Calculated properties

| Compound | Space group | Case | Theory | Remark | Calculated electronic band gap [eV] | experimental value |
|---|---|---|---|---|---|---|
| PdAl35N36 | P3m1 | - | DFT-HSE06 | - | 2.0 | - |
| MgInGaS4 | I-4 | - | DFT-HSE06 | - | 3.4 | - |
| ZrBa6S8 | Fm-3m, No. 225 | start: r²SCAN | GW (G0W0@r2SCAN) | - | 3.8 | - |
| Rh3B | Pnma, No. 62 | - | DFT-r2SCAN | - | 0.0 | - |
| Pb16CrTi15O48 | Fm-3m | - | DFT-PBEsol | - | 0.0 | - |
| NbRbSBr4 | C2, No. 5 | - | DFT-HSE06 | - | 2.8 | - |
| Cs3Sr2H7 | I4/mmm | - | DFT-HSE06 | - | 3.8 | - |
| MgGa2SiAs4 | I-42m | - | r2SCANh | - | 1.7 | - |
| γ-manganese tetraphosphide | - | - | DFT-HSE06 | - | 1.7 | MnP4 (monoclinic 8-layer (8L), C2/c): band gap = 0.28 eV (single crystal, thermal gap, twice the resistivity activation energy, resistivity vs temperature) |
| PdSi31B16P16 | C2, No. 5 | - | DFT-HSE06 | - | 0.5 | - |
| Nb3Ti3N | Fd-3m, No. 227 | - | DFT-r2SCAN | - | 0.0 | - |
| AlNaSe2 | I4/mcm, No. 140 | - | DD-r2SCANH with spin-orbit coupling | - | 4.1 | - |
| 2H-silver aluminate | - | - | DFT-HSE06 | - | 2.9 | AgAlO2 (β, cristobalite type): band gap = 2.95 eV |
| Bi2NdO4Cl | P4/mmm, No. 123 | - | DFT-HSE06 | 4f levels left out | 2.2 | - |
| ordered Sc0.5Al0.5N | Pmc21, No. 26 | - | DD-RSH-CAM | - | 4.7 | - |
| ordered SrTe0.5S0.5 | P4/mmm, No. 123 | - | DFT-HSE06 | - | 2.7 | - |
| Tc3Mo2Ti3 | Immm, No. 71 | - | DFT-r2SCAN | - | 0.0 | - |
| ordered Sn0.5Ge0.5O2 | P-421m, No. 113 | - | DFT-HSE06 | - | 3.1 | - |
| IrNiMg | Imma, No. 74 | - | r2SCAN+rVV10 | - | 0.0 | - |
| InCs3As2 | Ibam, No. 72 | - | HSE06 with spin-orbit coupling | - | 1.2 | - |
| InAsO3 | R3m | - | DFT-HSE06 | - | 4.2 | - |
| SnThPo | I4/mmm, No. 139 | - | DFT-HSE06 | - | 0.0 | - |
| VMn2O5 | C2/c, No. 15 | - | DFT-HSE06 | - | 1.9 | - |
| Al2CS | I-42d, No. 122 | - | DFT-HSE06 | - | 2.5 | - |
| Fe4Zr3Si4 | Immm, No. 71 | - | DFT-r2SCAN | - | 0.0 | - |
| SnPb3O5 | P21, No. 4 | - | G0W0 with spin-orbit coupling | - | 3.7 | - |
| Ta8Zn7MgO28 | C2, No. 5 | - | r2SCANh | - | 4.9 | - |
| alpha-quartz BeF2 | P3121 | - | DFT-HSE06 | - | 11.1 | - |
| Pb3NaCl7 | Cmcm, No. 63 | - | DFT-HSE06 | - | 4.3 | - |
| ordered KBr0.2Cl0.8 | R-3m, No. 166 | - | DFT-HSE06 | - | 5.8 | - |
| In2CuKSe4 | Cmcm, No. 63 | - | DFT-HSE06 | - | 0.0 | - |
| V3HfO9 | Cc, No. 9 | - | r2SCANh | - | 1.4 | - |